| compound | space group | case | method | remark | result |
|---|---|---|---|---|---|
| TaNb2Mo2 | Cmcm | - | r²SCAN | - | G 60.0 GPa; tensile modulus 165 GPa; negative ratio of transverse to axial strain 0.37; crystallographic density D_x 11 g/cc; bulk modulus of elasticity 216 GPa; A^U 1.3 |
| Ba5Pd2Sn | I4/mcm | - | r²SCAN | - | formation energy -0.58 eV per atom |
| K3Tl2NpS6 | C2/m | - | r²SCAN+rVV10 | - | 5f orbital population per Np atom (occupied states) 3.9; band center ε_5f − E_F of occupied Np states -1.38 eV; 3p orbital population per S atom (occupied states) 4.7; band center ε_3p − E_F of occupied S states -2.57 eV |
| RhIr5Al6 | Cmmm | - | r²SCAN | - | D(E_F) 0.23 per eV per atom |
| C14H14MnN10 | P2_1/c | - | r²SCAN+rVV10 | - | electron effective mass 3.10 m₀ |
| MnSnF4 | P-1 | 119Sn Mössbauer spectrum | r²SCAN | - | δ(Sn) relative to CaSnO3 or SnO2 3.83 mm/s; tin quadrupole splitting Δ 1.62 mm/s; tin electric field gradient (V_zz) -19.1 ×10²¹ V/m²; tin electric field gradient (EFG) asymmetry parameter 0.34 |
| V5W2Mo5 | C2/m | - | r²SCAN | - | 44 component of the elastic stiffness tensor in Voigt notation 131 GPa; 55 component of the elastic stiffness tensor in Voigt notation 63.9 GPa; 66 component of the elastic stiffness tensor in Voigt notation 67.8 GPa; 15 component of the elastic stiffness tensor in Voigt notation 3.4 GPa; 25 component of the elastic stiffness tensor in Voigt notation -2.4 GPa; 35 component of the elastic stiffness tensor in Voigt notation 2.9 GPa |
| Sc3Ir4Si4 | Immm | - | r²SCAN | - | 44 component of the elastic stiffness tensor in Voigt notation 77.4 GPa; 55 component of the elastic stiffness tensor in Voigt notation 88.7 GPa; 66 component of the elastic stiffness tensor in Voigt notation 103 GPa |
| Bi2CmO4I | P4/mmm | - | r²SCAN | - | electron effective mass m_n* (density of states) 0.26 m₀; conduction-band effective DOS at 300 K 3.4e+18 per cm³; energy offset of the next same-spin conduction band 1.60 eV; effective mass of holes 2.1 m₀; hole DOS effective mass 3.2 m₀; N_V (300 K) 1.4e+20 per cm³ |
| BaSnO2 | P2_1/c | - | r²SCAN | - | electron effective mass 0.70 m₀ |
| ZnMnAs2O7 | P2_1/c | - | r²SCAN+U | - | K/μ 2.87; longitudinal acoustic velocity 6.06 km s⁻¹; transverse sound velocity 2.95 km s⁻¹; Debye-averaged speed of sound 3.32 km s⁻¹; Debye temperature 429 K; minimum lattice thermal conductivity κ_min 1.3 W/m·K |
| GdNiO3 | R-3c | - | r²SCAN+U | - | reflectivity at 450 nm 11 %; reflectivity at 550 nm 18 %; reflectivity at 633 nm 23 %; reflectivity at 650 nm 23 % |
| Th2N3H | P3m1 | - | r²SCAN | - | hole effective mass in the ab plane 0.73 m₀; effective hole mass along the crystallographic c axis 7.3 m₀ |
| Ni8Bi8SI | P4 | - | r²SCAN | elastically unstable | crystallographic density D_x 9.23 g/cc |
| C8H16Ag2N8Pt | P-1 | - | r²SCAN+rVV10 | - | m*_h,a 0.23 m₀; m_h* (3° from b*) 20 m₀ |
| ScNiCuSn | F-43m | - | r²SCAN | - | wavelength of the reflectance dip 480 nm; reflectance at the dip 42 % |
| Rb3K3CrBr8 | C2/m | - | r²SCAN+U+rVV10 | - | hull distance 40 meV atom⁻¹; crystallographic density D_x 3.09 g/cc |
| C12H9GdN2O8 | Cc | - | r²SCAN+rVV10 | - | net spin moment 0.22 Bohr magnetons per atom |
| SrCaGa4 | Imm2 | - | r²SCAN | - | ⟨q_Bader⟩(Sr) 1.29 e; ⟨q_Bader⟩(Ca) 1.34 e; ⟨q_Bader⟩(Ga) -0.66 e |
| BaCd2AsP | P3m1 | - | r²SCAN+rVV10 | - | 4p orbital population per As atom (occupied states) 4.8; occupied As 4p band centre relative to the VBM -2.07 eV; 3p orbital population per P atom (occupied states) 4.8; occupied P 3p band centre relative to the VBM -2.23 eV |
| Y2Cu3Zn5 | P-4m2 | - | r²SCAN | - | yttrium electric field gradient (V_zz) 4.69 ×10²¹ V/m²; yttrium electric field gradient (EFG) asymmetry parameter 0.02 |
| AgGa6 | P4/mmm | - | r²SCAN | - | reflectivity at 450 nm 85 %; reflectivity at 550 nm 84 %; reflectivity at 633 nm 81 %; reflectivity at 650 nm 80 % |
| Zr6Al2P | P-62m | - | r²SCAN | metallic, and in good metals electrons carry most of the heat | κ_el at 300 K from the Wiedemann–Franz relation 12 W/m·K; K/μ 1.99; longitudinal acoustic velocity 5.91 km s⁻¹; transverse sound velocity 3.24 km s⁻¹; Debye-averaged speed of sound 3.61 km s⁻¹; Debye temperature 393 K; minimum lattice thermal conductivity κ_min 0.92 W/m·K |
| RbLaSe2 | P6_3/mmc | - | r²SCAN+rVV10 | - | ⟨q_Bader⟩(Rb) 0.79 e; ⟨q_Bader⟩(La) 1.86 e; ⟨q_Bader⟩(Se) -1.33 e |
| Pt2AuB | R-3m | - | r²SCAN | - | perceptual lightness L* 78; a* (CIELAB colour) 1; colour coordinate b* 9; chroma C* 9 |
| Sr2LaAu6 | P6/mmm | - | r²SCAN | - | ε_2^inter(3 eV) 6.3; ε_2^inter(5 eV) 5.3 |
| Ta2RhPt | P4/mmm | - | r²SCAN | - | bulk modulus B 263 GPa |
| C28H24CoN4O10 | P-1 | - | r²SCAN+rVV10 | - | mean Bader atomic volume of nitrogen 9.6 Å³; mean Bader atomic volume of hydrogen 4.8 Å³; mean Bader atomic volume of cobalt 9.2 Å³; mean Bader atomic volume of carbon 9.8 Å³; mean Bader atomic volume of oxygen 16.3 Å³ |
| KNaGe2Br6 | C2/c | - | r²SCAN+rVV10 | - | ⟨q_Bader⟩(K) 0.86 e; ⟨q_Bader⟩(Na) 0.89 e; ⟨q_Bader⟩(Ge) 0.95 e; ⟨q_Bader⟩(Br) -0.61 e |
| SrCoRhO6 | P1 | - | r²SCAN+U | - | hole mass 22° off [10−1] 4.8 m₀; m_h* (24° from b) 6.2 m₀; hole mass 5° off [1−11] 7.8 m₀ |
| HfMn2B2 | I4/mmm | - | r²SCAN | - | ⟨q_Bader⟩(Hf) 1.76 e; ⟨q_Bader⟩(Mn) 0.29 e; ⟨q_Bader⟩(B) -1.17 e |
| Li2RuO3 | C2/m | - | r²SCAN | - | G 81.4 GPa; tensile modulus 202 GPa; negative ratio of transverse to axial strain 0.24; crystallographic density D_x 5.18 g/cc; bulk modulus of elasticity 126 GPa; A^U 0.59 |